Formula	Case	Theory	Remark	ΔE of reaction with adsorbates at infinite separation [eV]
reaction Hf(N(CH3)2)3(NH2)(Cp)* + H* → Hf(N(CH3)2)2(NH2)(Cp)* + HN(CH3)2* on Hf/N-terminated HfN(100)	-	rev-vdW-DF2	this method puts whole depositions too far uphill	-0.11
HCOOH* → COOH* + H* on Ru(0001) at a TMM precoverage of 2.9 nm⁻²	1.02 nm² cell, tmm: trimethylenemethane	optB88-vdW//rev-vdW-DF2	not checked against measurements	-0.41
the reaction RhF* → Rh* + F* on Rh(111) precovered with 11.9 Zn per nm²	1.01 nm² cell	r2SCAN+rVV10//rev-vdW-DF2	this method puts whole depositions too far uphill; the surface itself rearranges; the layer rearranges into a higher form than its reference, and a lower one may exist; the slab's lower magnetic state isn't used	0.07
bond-breaking step CH$_3$OH* → CH$_2$OH* + H* on oxygen-precovered molybdenum (110), 10.7 O nm⁻²	cell cross-section 1.12 nm^2	rev-vdW-DF2	not checked against measurements; the layer rearranges into a lower form than its reference; the layer has a lower arrangement that the search missed	0.15